| crystal | symmetry | case | functional | remark | defect formation energy [eV] |
|---|---|---|---|---|---|
| MgLaSn | P4/nmm | neutral La vacancy, 24-atom cell, from the pure elements | DFT (r2SCAN) | - | 2.18 |
| Al₃B₂Fe₅ | P4/mbm, tetragonal | neutral Al vacancy (15-fold site), 40-atom host supercell, chemical potentials taken from the elemental phases | r2SCAN+rVV10 | - | 2.33 |
| GePt₂Y | P6₃/mmc, hexagonal | neutral Pt vacancy, 32-atom host supercell, chemical potentials taken from the elemental phases | r2SCAN+SOC | doubtful: it includes the strain energy of another functional's geometry | 1.35 |
| Nb₂PdS₆ | C2/m, monoclinic | neutral S vacancy (site 1 of 3), 27-atom host supercell, chemical potentials taken from the elemental phases | SevenNet-0 (machine-learned potential) | doubtful: it includes the strain energy of another functional's geometry | 1.44 |
| N₃Ti₄ | Cmmm, orthorhombic | neutral Ti vacancy (4-fold site), supercell of 28 atoms, under nitrogen-rich conditions | DFT-PBEsol | - | 0.33 |
| Al₅As₆In | R3, rhombohedral | neutral As vacancy (site 3 of 4), 24-atom host supercell, chemical potentials taken from the elemental phases | MS0 | doubtful: it includes the strain energy of another functional's geometry | 4.74 |
| SSe₆Zn₇ | Imm2, orthorhombic | neutral S antisite on the Se site (site 2 of 3), 28-atom host supercell, chemical potentials taken from the elemental phases | DFT-PBEsol | - | -0.27 |
| AlMoCN | P3m1 | neutral C vacancy, 36-atom cell, from the pure elements | MACE-MPA-0 (machine-learned potential) | - | 1.19 |
| vacancy-ordered double perovskite Cl₆Rb₂Zr | Fm3̄m, cubic | neutral Cl interstitial, 36-atom host supercell, chemical potentials taken from the elemental phases | hybrid DFT (HSE06) | doubtful: it includes the strain energy of another functional's geometry | 1.57 |
| In6N4PAs | P3m1 | neutral In vacancy (site 3 of 6), 36-atom cell, from the pure elements | DFT (r2SCAN) | - | 0.66 |
| Fe4Co2PtNi | P4/mmm | neutral H interstitial, 32-atom cell, from the pure elements | DFT (r2SCAN) | doubtful: it includes the strain energy of another functional's geometry | 0.35 |
| Ag₅Se₄Sr | Immm, orthorhombic | neutral Se vacancy (4-fold site), 30-atom host supercell, chemical potentials taken from the elemental phases | DFT (LDA) | doubtful: it includes the strain energy of another functional's geometry | 1.84 |
| ordered Ga₀.₅Al₀.₅P | P3m1, trigonal | neutral interstitial H, 36-atom host supercell, chemical potentials taken from the elemental phases | DFT-PBEsol | - | 1.75 |
| double perovskite InO₆SbSr₂ | - | neutral Sr antisite on the Sb site, 40-atom host supercell, chemical potentials taken from the elemental phases | MACE-MPA-0 (machine-learned potential) | - | 4.16 |
| RuI3 | P63/mcm | neutral I interstitial, 24-atom cell, I-rich | GAM | doubtful: it includes the strain energy of another functional's geometry | 1.97 |
| AsFrO₆Te | P312, trigonal | neutral interstitial Li, 27-atom host supercell, chemical potentials taken from the elemental phases | SCAN+rVV10 | doubtful: it includes the strain energy of another functional's geometry | 0.78 |
| La2Zn5Sn | P21/m | neutral La interstitial, 32-atom cell, from the pure elements | r2SCAN+SOC | doubtful: it includes the strain energy of another functional's geometry | 0.72 |
| C₃Mo₂Ti₂ | R3̄m, rhombohedral | neutral Mo vacancy, 28-atom host supercell, chemical potentials taken from the elemental phases | PET-OMAD-S (machine-learned potential) | - | 4.35 |
| Ga2Al4AsSb5 | P3m1 | neutral Ga-on-Al antisite (site 3 of 4), 36-atom cell, from the pure elements | DFT-PBEsol | - | 0.21 |
| O₁₂SrW₄ | Im3̄m, cubic | neutral O interstitial, 34-atom host supercell, chemical potentials taken from the elemental phases | DFT (LDA) | doubtful: it includes the strain energy of another functional's geometry | 3.93 |
| V₄W₅ | I4/mmm, tetragonal | neutral W antisite on the vanadium site, supercell of 27 atoms, under tungsten-rich conditions | vdW-DF2 | doubtful: it includes the strain energy of another functional's geometry | 0.28 |
| Ag₅Al₇ | Pm, monoclinic | neutral Ag vacancy (site 3 of 4), supercell of 24 atoms, under aluminum-rich conditions | DFT (r2SCAN) | - | 0.59 |
| BiSbSnTe₄ | - | neutral Te antisite on the Sb site in a sheet, 28-atom host supercell, chemical potentials taken from the elemental phases | DFT (r2SCAN) | - | 1.11 |
| ordered Ta₀.₄₃₇₅Nb₀.₅₆₂₅ | Pm3̄m, cubic | neutral Ta vacancy (site 3 of 3), supercell of 32 atoms, under niobium-rich conditions | DFT (r2SCAN) | - | 2.41 |
| GaPPt₅ | P4/mmm, tetragonal | neutral Ga vacancy, 28-atom host supercell, chemical potentials taken from the elemental phases | DFT (r2SCAN) | - | 2.40 |
| LaAuOS | Cmme | neutral La vacancy, 32-atom cell, from the pure elements | DFT-PBEsol | - | 9.89 |
| TaNbGe4 | C2/m | neutral Ta-on-Nb antisite, 48-atom cell, from the pure elements | DFT (r2SCAN) | - | 0.31 |
| Ag5Al | Cmmm | neutral Ag vacancy (site 3 of 3), 36-atom cell, Ag-rich | MACE-MPA-0 (machine-learned potential) | - | 0.78 |
| BaMn₂Sn₂ | I4/mmm, tetragonal | neutral Ba vacancy, 25-atom host supercell, chemical potentials taken from the elemental phases | DFT (r2SCAN) | doubtful: it includes the strain energy of another functional's geometry | 3.44 |
| Al₇As₆P | R3m, rhombohedral | neutral Al antisite on the As site (site 5 of 6), 42-atom host supercell, chemical potentials taken from the elemental phases | DFT (r2SCAN) | - | 4.25 |
| ordered TiPdNiIn₀.₅Al₀.₅ | P4̄m2, tetragonal | neutral Ni antisite on the In site, 32-atom host supercell, chemical potentials taken from the elemental phases | DFT (r2SCAN) | - | 0.81 |
| AsB₂Ta₃ | P6₃/mmc, hexagonal | neutral As vacancy, 36-atom host supercell, chemical potentials taken from the elemental phases | DFT-PBEsol | - | 3.01 |